DFT results

At the rev-vdW-DF2 level, Pt_5/β-Si3N4(10-10), NH2 density 4.5 nm⁻², NH density 4.5 nm⁻² (unreacted on the surface) (remark: the same calculation in r2SCAN+rVV10 missed its lab check; may include a change of the surface itself; an atom lies within the surface; a lower flat form between the capping groups may have been missed; the flat form isn't level) shows an energy of the heaped or upright form relative to the flat-lying form of 0.08 eV.